Simulation summary

* Ti2CoAl3 (P63/mmc): DFT-r2SCAN (remark: doubtful: it includes the strain energy of another functional's geometry) formation energy -0.48 eV per atom
* Fr$_2$HCl (10$\bar{1}$0) (No. 166), 8.2 Å thick layer: DFT-HSE06 surface energy 0.19 J/m²
* Zr4CoNi3 (Pmm2), W substituting for Zr (next to 4 Co and 3 Ni), 1 in 16: SOGGA density of states within about 0.4 eV of the Fermi level 0.785 states/eV per atom
* NiHf$_2$Si$_2$ (No. 127): PET-OMat-S (machine-learned potential) shear modulus (Hill average) 86.26 GPa, Young's modulus (Hill average) 218.5 GPa, elastic constant C11 232.3 GPa, elastic constant C12 101.7 GPa, elastic constant C13 126.9 GPa, elastic constant C33 229.0 GPa
* Cu2ZnSiO4 (C2/m): r²SCAN+rVV10 volume 10.2 Å³ per atom
* Cu$_2$Te (No. 63), V$_{Cu}^{0}$ (11-fold site), 36-atom supercell: HSE06+D3(BJ) density of states within about 0.4 eV of the Fermi level 0.319 states/eV per atom
* Sn$_3$Yb (111) (No. 221), 8.0 Å thick layer: BEEF-vdW (remark: 4f levels left out) theoretical band gap 0.00 eV
* Ti$_2$ScBa$_3$O$_9$ (No. 164), V$_{O}^{0}$ (next to 1 Sc and 1 Ti), 30-atom supercell: DFT-HSE06 largest spin moment on one atom 0.000 μB
* InSr$_2$ (No. 157), Ag$_{In}$ (6-fold site), sublattice concentration 1/9: vdW-DF2 (remark: doubtful: it includes the strain energy of another functional's geometry) substitution energy 0.21 eV
* Nb$_5$Ta$_3$N$_8$ (No. 187), C$_{N}$ (site 1 of 4), 4.17% C substitution: DFT (LDA) density of states within about 0.4 eV of the Fermi level 0.230 states/eV per atom
* L12 AgPt$_3$ (No. 221), Si$_{Ag}$, sublattice concentration 1/8: r²SCAN+SOC density of states within about 0.4 eV of the Fermi level 0.821 states/eV per atom
* Ga4PAs2Sb (Pm), neutral Sb-on-As antisite (site 1 of 2), 32-atom cell: HSE12s theoretical widest gap near the Fermi level 0.731 eV, theoretical gap between filled and empty levels 0.731 eV
* Co$_3$MoSi$_5$ (No. 119), Ir$_{Co}$ (next to 8 Si), sublattice concentration 1/12: DFT-r2SCAN substitution energy -0.36 eV
* Cd$_2$MgSe$_2$Te (No. 36): DFT-PBEsol formation energy -0.70 eV per atom
* ZnPtRhHf (No. 119), V$_{Zn}^{0}$, 32-atom supercell: DFT-r2SCAN mean outward shift of the defect site's first shell of neighbours -0.027 Å, largest shift of a host atom 0.124 Å
* wolframite-type TaGaO$_4$ (010), 16.7 Å thick layer: DFT-HSE06 mean distance to the nearest neighbour 1.903 Å, distance between the film's outermost nuclei 15.48 Å, shortest distance between two atoms 1.862 Å
* Co$_3$RuLa$_2$ (10$\bar{1}$0) (No. 194), 13.3 Å thick layer: PET-OMat-S (machine-learned potential) surface energy 0.73 J/m²
* BaCu4P2 (R-3m): DFT (LDA) theoretical band gap 0.00 eV
* Ni$_7$CoGe$_4$ (No. 6): DFT-r2SCAN lattice constant a 5.117 Å, lattice constant b 3.755 Å, lattice constant c 7.187 Å
* ZrCuBr$_6$ (No. 5), H$_{i}^{0}$, 32-atom supercell: HSE06+D3(BJ) theoretical widest gap near the Fermi level 1.619 eV, net spin moment of the cell 3 μB, largest spin moment on one atom 0.547 μB
* BaTaSe3 (P63/mmc): MACE-MPA-0 (machine-learned potential) formation energy -1.29 eV per atom
* Ag$_3$Pt$_2$Sc$_2$Hf (No. 38): DFT-r2SCAN density of states within about 0.4 eV of the Fermi level 0.541 states/eV per atom, shear modulus (Hill average) 48.49 GPa, Young's modulus (Hill average) 127.7 GPa, energy of mixing from Sc3Pt2Ag3 and Hf3Pt2Ag3 in the P-62m structure -5.051 meV/atom, Poisson's ratio (Hill average) 0.317, longitudinal speed of sound in a polycrystal 4.091 km/s
* Pd$_2$Ge (No. 157), vanadium dopant on a Pd site (11-fold site), sublattice concentration 1/18: DFT-r2SCAN density of states within about 0.4 eV of the Fermi level 0.285 states/eV per atom, spin polarisation near the Fermi level 13.27 %, net spin moment of the cell 3.258 μB, largest spin moment on one atom 2.608 μB
* AlW, film, in (001) orientation,, approximately 12 Å thick, {100} in cubic notation, with silicon replacing the outermost aluminum: optB88-vdW work function 4.52 eV